First-principles data

CsNaHgF6 in P312, trigonal / DFT-PBEsol (remark: without LO-TO splitting) / highest-frequency Γ mode without LO–TO splitting 441 cm⁻¹
NbNi2 in Cmcm, orthorhombic / SevenNet-0 (machine-learned potential) (remark: without LO-TO splitting) / highest-frequency Γ mode without LO–TO splitting 237 cm⁻¹